DFT results

- V4Mn2Zn3C3 [C2/c]: r2SCAN D(E_F) 0.52 per eV per atom
- Ca2Cu6As5 [I4/mmm]: r2SCAN D(E_F) 0.22 per eV per atom